Simulation summary

At the r²SCAN level, a neutral S vacancy (site 2 of 2) in Cd3S2Te (space group P63mc) (48-atom cell) shows an average outward displacement of the defect's nearest neighbors of -0.295 angstrom and a maximum displacement of a host atom from its unrelaxed position of 0.951 angstrom.
According to r²SCAN, the neutral indium vacancy (V(In)) (site 3 of 7) in trigonal indium aluminum nitride In7AlN8 (space group No. 156) (48 atoms per supercell) has an average outward displacement of the defect's nearest neighbors of 0.222 angstrom and a maximum displacement of a host atom from its unrelaxed position of 0.239 angstrom.
According to GGA-PBEsol, the (101) surface of tetragonal intermetallic AuAgIn4 (space group No. 123) (3.8 Å thin film) has a density of states within about 0.2 eV of the Fermi energy of 0.421 states/eV per atom.
At the GGA-PBEsol level, monoclinic lithium copper oxide Li3Cu2O4 (space group No. 12) shows a magnetic moment of 0.10 μ_B/atom.
At the r²SCAN level, the (10-10) surface of trigonal diindium sulfide (space group No. 157) (22.8 Å thin film) (remark: doubtful) shows an E_vac − EF of 3.60 eV.
At the HSE level, a neutral Al-on-Sc antisite in Sc2ZrAl6 (space group P6/mmm) (54-atom cell) shows a density of states within about 0.4 eV of the Fermi energy of 0.301 states/eV per atom.
According to TASK, a two-dimensional crystal of monoclinic Hf2PtSe4Te2 (space group No. 8) (number of layers: 2) (remark: doubtful) has an electron affinity of 4.50 eV.
At the HSE level, the (11-20) surface of hexagonal intermetallic Be2Hf (space group No. 191) (5.7 Å thin film) shows a theoretical Eg of 0.00 eV.
According to HSE, the (110) surface of cubic intermetallic ZrRuIrAl (space group No. 216) (4.4 Å thin film) has an E_vac − EF of 4.14 eV.
At the mBEEF level, the (010) surface of monoclinic Zn2SiF8 (space group No. 12) (9.7 Å thin film) shows an electron affinity of 4.65 eV.
According to GGA-PBEsol, hexagonal CdZn2S2Se (space group No. 186) has a theoretical Eg (direct) of 1.300 eV.
At the r²SCAN level, HfTiNi8 (space group P4/m) shows a theoretical Eg of 0.00 eV.
According to HISS, cubic V4SbSe8 (space group No. 216) has a theoretical Eg of 0.00 eV.
At the HSE level, the (010) surface of monoclinic cesium ruthenium oxide Cs4RuO4 (space group No. 12) (6.6 Å thin film) shows a maximum site-projected spin moment of 1.082 μ_B.
According to r2SCAN+rVV10, silver substituting for indium (Ag(In)) in tetragonal intermetallic Ca5In (space group No. 123) (1 in every 4 substituted) has a ΔE_sub of 0.74 eV.
At the r²SCAN level, nickel substituting for niobium (Ni(Nb)) in monoclinic barium lanthanum niobium oxide Ba2LaNbO6 (space group No. 12) (1 in every 4 substituted) shows a ΔE_sub of 9.68 eV.
At the MACE-MPA-0 (machine-learned potential) level, Ge5Si (space group P21/m) shows an enthalpy of formation of 0.01 eV/atom.
At the GGA-PBEsol level, the (110) surface of tetragonal intermetallic RhBi4 (space group No. 125) (19.9 Å thin film) (remark: doubtful) shows a density of states within about 0.2 eV of the Fermi energy of 0.496 states/eV per atom.
At the r2SCAN+rVV10 level, indium substituting for zinc (In(Zn)) (next to 4 Se) in trigonal HgZn3Se2Te2 (space group No. 156) (1 in every 12 substituted) (remark: doubtful: the moment doesn't fit the electron count, so bands are partly filled on this k-mesh) shows a theoretical gap between the highest occupied and lowest unoccupied levels of 0.000 eV.
At the r2SCAN+SOC level, hexagonal intermetallic Au3Cu2Zn3 (space group No. 189) shows a theoretical Eg of 0.00 eV.
At the r2SCAN+SOC level, the neutral calcium vacancy (V(Ca)) in tetragonal intermetallic BaCaMgAu2 (space group No. 119) (25 atoms per supercell, pure elements as reference) (remark: doubtful: it includes the strain energy of another functional's geometry) shows an E_form of 1.26 eV.
At the WC level, Sc4N2Te3 (space group Pnma) shows a theoretical maximum gap around the Fermi energy of 0.927 eV and a theoretical gap between the highest occupied and lowest unoccupied levels of 0.927 eV.
At the HSE level, Ra2SrCd6As6 (space group P-31m) shows an energy of mixing ΔE_mix (reference states: RaCd2As2 and SrCd2As2, both in space group P-3m1) of 10.06 meV atom⁻¹.
At the r²SCAN level, the (100) surface of tetragonal intermetallic Ca2LaAu2 (space group No. 127) (11.8 Å thin film) shows an E_vac − EF of 2.95 eV.